Computed values

Si(110)/RhSi interface, with interfacial In by r2SCAN with HSE06 band edges (remark: this method failed its lab check) -> Φ_Bn 0.68 eV, Φ_Bp 0.43 eV
monoclinic MoTe2(001) contact on monoclinic LuTaO4(11-1) by r2SCAN+rVV10 with HSE06 band edges (remark: this method failed a lab check: a barrier's change between two metals on one substrate) -> Φ_Bn 2.66 eV, Φ_Bp 3.04 eV
Pm-3m ScAl3(100) on Pnma BaCu2S2(100) by r2SCAN+rVV10 with HSE06 band edges (remark: this method failed a lab check: a barrier's change between two metals on one substrate) -> Φ_Bn 1.19 eV, Φ_Bp 0.84 eV
NbC(100)/TiS3 monolayer junction by r2SCAN+rVV10 with HSE06 band edges (remark: the sheet didn't stay whole; this method failed a lab check: a barrier's change between two contacts, against spectra) -> Φ_Bn 0.107 eV, Φ_Bp 1.008 eV
AlGaN2(0001)/Lu5Si3 interface by r2SCAN with HSE06 band edges (remark: this method failed its lab check) -> Φ_Bn 0.93 eV, Φ_Bp 3.25 eV
cubic NdSe(100) contact on cubic ScNiSb(100) by r2SCAN+rVV10 with HSE06 band edges (remark: this method failed a lab check: a barrier's change between two metals on one substrate; 4f levels left out) -> Φ_Bn 0.11 eV, Φ_Bp 0.25 eV
AlN(000-1)/TiSb2 interface by r2SCAN with HSE06 band edges (remark: this method failed its lab check) -> Φ_Bn 2.80 eV, Φ_Bp 2.81 eV
NiSi2 on InAs(110) by r2SCAN with HSE06 band edges (remark: this method failed a lab check: a barrier's change between two contacts on one III–V crystal; this method failed a lab check: a barrier's change between two nitrides or other such compounds on Si or Ge) -> Φ_Bn -0.35 eV, Φ_Bp 0.60 eV
GaN(000-1)/NbPt2 interface by r2SCAN with HSE06 band edges (remark: this method failed its lab check) -> Φ_Bn 1.01 eV, Φ_Bp 2.14 eV
monolayer WSSe (Se side down) on ZrSiS by r2SCAN+rVV10 with HSE06 band edges (remark: this method failed a lab check: a barrier's change between two contacts, against spectra) -> Φ_Bn 1.561 eV, Φ_Bp 0.369 eV
InAlP2(110)/V3Sb interface by r2SCAN with HSE06 band edges (remark: this method failed its lab check) -> Φ_Bn 0.84 eV, Φ_Bp 1.39 eV
Si(110)/PtSi interface, with interfacial Ir by r2SCAN with HSE06 band edges (remark: this method failed its lab check) -> Φ_Bn 0.72 eV, Φ_Bp 0.40 eV
α-FeSi2 on InAs(001) by r2SCAN with HSE06 band edges (remark: this method failed a lab check: a barrier's change between two contacts on one III–V crystal; this method failed a lab check: a barrier's change between two nitrides or other such compounds on Si or Ge) -> Φ_Bn -0.43 eV, Φ_Bp 0.68 eV
cubic PrH2(110) contact on cubic La2Hf2O7(110) by r2SCAN+rVV10 with HSE06 band edges (remark: this method failed a lab check: a barrier's change between two metals on one substrate; 4f levels left out) -> Φ_Bn 1.32 eV, Φ_Bp 4.58 eV
hexagonal MnBi(10-10) contact on orthorhombic Sc2Te3(001) by r2SCAN+rVV10 with HSE06 band edges (remark: this method failed a lab check: a barrier's change between two metals on one substrate) -> Φ_Bn 0.14 eV, Φ_Bp 0.19 eV
amorphous Ba2In2O5/4H-SiC interface by r2SCAN with hybrid band edges (remark: a learned potential made the glass; this method failed a lab check: barrier for electrons) -> CBO (Ba2In2O5 relative to 4H-SiC) -1.21 eV
Ru(0001)/Cu2O(111) stack by r2SCAN+rVV10 with HSE06 band edges -> Φ_Bn 0.84 eV
3C-SiC(110)/Au3Zn interface by r2SCAN with HSE06 band edges (remark: this method failed its lab check) -> Φ_Bn 0.85 eV, Φ_Bp 1.37 eV
W(100)/SnSe2 monolayer junction by r2SCAN+rVV10 with HSE06 band edges (remark: the sheet didn't stay whole; this method failed a lab check: a barrier's change between two contacts, against spectra) -> Φ_Bn 0.27 eV, Φ_Bp 1.165 eV
amorphous In0.9Er0.1O1.5/WS2 monolayer interface by r2SCAN with hybrid band edges (remark: a learned potential made the glass; this method failed its lab check; 4f levels left out) -> CBO (In0.9Er0.1O1.5 relative to WS2) -0.679 eV, VBO (barrier for holes) 1.299 eV
orthorhombic CuSe2(010) contact on orthorhombic Gd3NbO7(010) by r2SCAN+rVV10 with HSE06 band edges (remark: this method failed a lab check: a barrier's change between two metals on one substrate; 4f levels left out) -> Φ_Bn 2.11 eV, Φ_Bp 2.15 eV
Au(111)/Li3PO4(110) stack by r2SCAN+rVV10 with HSE06 band edges -> Φ_Bn 5.60 eV
Ga2AsSb(001)/Ba interface by r2SCAN with HSE06 band edges (remark: this method failed a lab check: a barrier's change between two contacts on one III–V crystal; this method failed a lab check: a barrier's change between two nitrides or other such compounds on Si or Ge) -> Φ_Bn -0.03 eV, Φ_Bp 0.44 eV
GaAs(001)/HfW2 interface by r2SCAN with HSE06 band edges (remark: this method failed its lab check) -> Φ_Bn 0.61 eV, Φ_Bp 0.62 eV